Computed values

At the RPBE//rev-vdW-DF2 level, the reaction Ru(acac)3* → Ru(CH3C(O)CHC(CH2)O)(acac)2* + H* on Ru(0001) precovered with 1.3 acac per nm² (1.59 nm² cell, acac: acetylacetonate) (remark: any barrier to entering the layer is left out) shows an apparent activation energy relative to the gas-phase reactant of 2.43 eV.
According to HSE06 hybrid DFT, an Y atom occupying an Al lattice site in corundum (Al2O3) has a minimum Y–O interatomic distance in charge state +1 of 2.05 Å, a distance of the Y atom from the lattice site, charge +1 of 0.34 Å, a minimum Y–O interatomic distance in charge state 0 of 2.05 Å and a distance of the Y atom from the lattice site, charge 0 of 0.31 Å.
According to r2SCAN meta-GGA, an O atom (bonded to 1 Ga and 2 Zn at 1.82 to 1.92 Å) in amorphous Ga-Zn oxide (Ga:Zn = 1:2) (defect-free, quenched sample 1) (remark: such values missed their lab check; a learned potential made the glass) has an oxygen-17 quadrupolar coupling C_Q of 4.99 MHz and an EFG tensor asymmetry of 0.87.
At the rev-vdW-DF2//r2SCAN+rVV10 level, the reaction MeSH → SMe* + H* (by S-H scission; MeSH = methanethiol) on bare W(110) slab (in-plane cell area 1.13 nm²) (remark: not checked against measurements) shows a reaction energy from the separated reactants to the adsorbed products of -3.17 eV.
According to r2SCAN+rVV10, the reaction Ca* + HCOOH(g) → Ca(HCOO)* + H* (on O) at a top Ca atom (originally bonded to 5 O) on CaO (100) surface, no adsorbates (1.37 nm² slab cell) (remark: not checked against measurements) has an energy change on ligand uptake of -2.32 eV.
According to rev-vdW-DF2, the reaction H2* + F* → HF* + H* on Si-terminated TaSi2(10-12) (remark: not checked against measurements) has an energy change of the surface reaction, each species adsorbed on its own of 0.68 eV.
At the r2SCAN meta-GGA level, O on Si's site in diamond cubic Si [Fd-3m] (charge 0, C2v symmetry, atom: the defect's O, with 2 Si as neighbours) shows a single-atom spring constant k_max along the stiffest direction with all other atoms clamped of 33.7 eV/Å², a self-force constant along the middle principal axis with the rest of the lattice frozen of 5.21 eV/Å² and an on-site IFC (softest axis, other atoms fixed) of 2.60 eV/Å².
At the CCSD(T)//PBE0-D3(BJ) level, the gas-phase reaction SiF3(OH) → SiF3 + OH (remark: not checked against measurements) shows a bond dissociation enthalpy at 298 K of 583.2 kJ mol⁻¹.
According to r2SCAN ΔSCF on HSE06 geometries, an Al atom (bonded to 4 O at 1.81 to 2.05 Å and 1 N at 1.90 Å; bonded to the added N; 2.1 Å into the amorphous Al2O3 from the interface) at an O vacancy with added NH (charge 0; at the interface) in a stack of amorphous Al2O3 film on amorphous InGaZn4O7 (remark: atoms' shifts narrowly missed their lab check; one small model of the interface; includes a wider rearrangement of the stack; atoms move off their sites; the frozen core made Al's shifts 12% off in test molecules) has a ΔBE(Al 2p) vs. the interior mean of defect-free amorphous Al2O3 of -0.44 eV.
According to PBEsol on r2SCAN geometries, substitutional Ag on the Ta site in amorphous Ta4N5 (unweighted average over sites) (remark: not checked against measurements; a learned potential made the glass; some hops differ from the host atom's; sites were chosen for an easy hop of the host's atom) has an E_bind to an adjacent Ta vacancy (> 0 for attraction) of -0.37 eV.
According to r2SCAN-D4//ωB97X-D3(BJ), gaseous Ru(CO)4(PH3) (name: tetracarbonyl(phosphine)ruthenium) (remark: not checked against measurements; the ion is at best metastable) has an adiabatic electron affinity (EA_a) of 0.69 eV and a VDE (anion) of 1.84 eV.
At the transition-state theory on HSE06-D3(BJ)//r2SCAN+rVV10 level, trimethylaluminium adsorbed on a-HfO2 slab with 6.7 surface OH per nm² (1.19 nm² supercell, gas pressure 10 Pa) (remark: not checked against measurements; one patch of a glass that a learned potential made) shows a log10 of the equilibrium fractional coverage by the intact molecule at 250 °C, ignoring reactions of 0.0.
At the unimolecular rate theory on CCSD(T)//PBE0-D3(BJ) level, gaseous Al(N(CH3)2)2I (10 Pa in 100 Pa of N2) (remark: the same calculation in ωB97M-V missed its lab check on main-group rates) shows a base-10 logarithm of the total one-step unimolecular dissociation rate in s⁻¹ at 100 °C of -11.5, a base-10 logarithm of the total one-step unimolecular dissociation rate in s⁻¹ at 200 °C of -6.2, a base-10 logarithm of the total one-step unimolecular dissociation rate in s⁻¹ at 300 °C of -2.8, a base-10 logarithm of the total one-step unimolecular dissociation rate in s⁻¹ at 400 °C of -0.4 and a T_dec (total one-step unimolecular decomposition rate = 0.01 s⁻¹) of 330 °C.
At the r2SCAN + T-matrix and Boltzmann transport level, a vanadium atom occupying a Ga lattice site in ZB GaAs (neutral defect with 2 unpaired electrons) (remark: this method missed its lab check; leaves out scattering by the defect's spin or reorientation) shows a lattice contribution to the thermal conductivity at 300 K with 1 × 10¹⁷ defects per cm³ of 42.6 W/(m·K), a phononic thermal conductivity at 300 K with 1 × 10¹⁸ defects per cubic centimeter of 42.4 W/(m·K), a phonon thermal conductivity at 300 K and a defect density of 1 × 10¹⁹ cm⁻³ of 41.3 W/(m·K), a lattice thermal conductivity at 300 K for a defect concentration of 1 × 10²⁰ cm⁻³ of 33.8 W/(m·K) and a κph (T = 300 K, n_def = 1 × 10²¹ cm⁻³) of 17.3 W/(m·K).
According to r2SCAN+rVV10//rev-vdW-DF2, SiCl3 adsorbed on Mo/Si-terminated tetragonal MoSi2(110) (remark: the same calculation in rev-vdW-DF2 missed its lab check) has a formation energy (gas-phase references: HCl, SiH4, H2) of -3.94 eV.
At the scalar-relativistic r2SCAN level, a free pair of neutral scandium and zirconium atoms (ΔE = E_pair − ΣE_atom, lowest electronic state identified) (remark: not checked against measurements) shows an interatomic potential energy U(r) at r = 0.6 Å of 848.3 eV, an interatomic potential energy U(r) at r = 0.7 Å of 514.3 eV and an interatomic potential energy U(r) at r = 0.8 Å of 315.0 eV.